Computed values

bare amorphous InGaZnO4, surface Ga atom (bonded to 3 O, and to F of the adsorbate; 1.8 Å below the adsorbate-free surface's top heavy atom) beside reacted XeF2 (split into Xe (on Zn) and 2 × F (on Ga)), coverage 0.86 per nm² | r2SCAN+rVV10 (remark: one small patch, and a learned potential made the glass; other products may be lower) | shortest Ga–O bond 1.80 angstrom | length of the longest gallium–oxygen bond 1.90 angstrom | length of the Ga-F bond to the adsorbed species 1.76 angstrom
amorphous oxide of In and Ga in the atomic ratio 1:2, O atom (bonded to 1 In and 2 Ga at 1.92 to 2.09 Å), defect-free, melt-quenched sample 1 | LAK on r2SCAN geometries (remark: such values missed their lab check; a learned potential made the glass) | ¹⁷O quadrupole coupling constant (C_Q) 3.54 MHz
monoclinic ZrO<sub>2</sub> in P2<sub>1</sub>/c, S substitutional on O (S<sub>O</sub>), charge +2, on the O site with 3 Zr at 2.05 to 2.16 Å, atom: Zr with 6 O at 2.04 to 2.28 Å and 1 S at 2.52 Å, 2.3 Å from the defect | r2SCAN | QTAIM atomic charge of Zr in the ground state 2.56 e | change in Zr Bader charge relative to the perfect crystal -0.10 e
α-cristobalite SiO<sub>2</sub>(101) surface with a single-silanol density of 4.9 nm⁻², reaction O-Si(nPr)Cl2* + H → O-SiCl2* + C3H8 (ligand's removal by a hydrogen atom; following O-H* + Si(nPr)Cl3 → O-Si(nPr)Cl2* + HCl; the grafted Si is bonded to one O of the surface), 1.63 nm² supercell | transition-state theory on HSE06-D3(BJ)//r2SCAN+rVV10 (remark: not checked against measurements) | log10 of the reaction rate per free site in s⁻¹ from the gas at 1 Torr and 100 °C -10.5 | log10 of the reaction rate per free site in s⁻¹ from the gas at 1 Torr and 200 °C -7.1 | log10 of the reaction rate per free site in s⁻¹ from the gas at 1 Torr and 300 °C -4.9 | log10 of the reaction rate per free site in s⁻¹ from the gas at 1 Torr and 400 °C -3.4
SiMeCl3 adsorbed on Si(100)-(2×1), with one Cl on each dimer atom, not dissociated, surface concentration 0.85E14 cm-2 | RPBE-D3//r2SCAN+rVV10 (remark: not checked against measurements) | adsorption energy (negative if bound) -0.28 eV
(110)-oriented ZnF<sub>2</sub> surface, ligand transfer F* + Hhfac → hfac* + HF, which hands hfac to a top Zn atom (originally bonded to 5 F), 1.65 nm² supercell | ωB97M-V//r2SCAN+rVV10 (remark: not checked against measurements) | adsorption energy E<sub>ads</sub> prior to reaction, with negative values for exothermic adsorption -1.34 eV | overall reaction energy for the lowest-energy surface structure found, separated reactants to separated products -0.58 eV
corundum-type Ga<sub>2</sub>O<sub>3</sub>, F substitutional on O (F<sub>O</sub>), +1 charge state, 1 × 10²⁰ defects per cm³, excluding scattering by free carriers, isotropic average | HSE06 (partly with r2SCAN force constants) + T-matrix and Boltzmann transport (remark: the same calculation in r2SCAN missed its lab check on dopants that give free carriers; the defect's scattering is probably a little low) | lattice thermal conductivity at 300 K with defect scattering from force-constant changes only 14.3 W m⁻¹ K⁻¹
beta-Si<sub>3</sub>N<sub>4</sub> (0001) (clean surface), C atom (in C2H5; bonded to 3 H and C) of reacted ZnEt2 (split into C2H5Zn (on N and Si) and C2H5 (on Si)), adsorption density 0.67 nm⁻² | PBEsol ΔSCF on r2SCAN+rVV10 geometries (remark: its lab check passed, but had no case like this; the surface is metastable, as it has a lower form; other products may be lower) | C 1s core-electron binding energy (CEBE) from the adsorbate-free substrate's vacuum level on a scale anchored to one measured line 289.80 eV
Mo(PF)F* → Mo(PF)* + F* on Mo(110) | optB88-vdW//rev-vdW-DF2 (remark: the same calculation in rev-vdW-DF2 missed its lab check) | E<sub>TS</sub> − E<sub>IS</sub>, with the adsorbed reactant as initial state 0.59 eV
the gas-phase reaction MoO2Br2 + B(OH)(OSiH3)2 → MoO(OB(OSiH3)2)(OH)Br2, second reactant: a molecular model of boron's hydroxyl; surface modeled: silica | PBE0-D3(BJ)//ωB97X-D3(BJ) (remark: not checked against measurements; part of the path wasn't followed, so the barrier may be higher) | H(TS) − H(separated reactants) at 298 K on the singlet (S = 0) surface 76.9 kJ/mol
amorphous HfO<sub>2</sub> surface with an OH density of 6.7 nm⁻², reaction C6H11O* + H* → C6H12O at a full inhibitor layer of 3-hexyne (bound by hexyne + H* → C6H11*; 2.5 per nm²), surface cell area 1.19 nm² | transition-state theory on rev-vdW-DF2//r2SCAN+rVV10 (remark: r2SCAN+rVV10 missed its lab check on layers' densities and losses; one patch of a glass that a learned potential made) | Arrhenius activation energy of the forward reaction at 250 °C 0.52 eV | log10 of the forward rate constant in s⁻¹ at 250 °C 8.5 | common logarithm of the rate coefficient for the reverse process (per second) at 250 °C 11.9 | Arrhenius activation energy for desorption of the gaseous product at 250 °C 0.96 eV | log10 of the desorption rate constant of the gaseous product in s⁻¹ at 250 °C 8.8
isolated Mn adatom on H-covered Ru(0001) (1 ML H, fcc sites) | r2SCAN+rVV10 (remark: this method missed its lab check on barriers) | activation energy for adatom hopping along the easiest direction 0.266 eV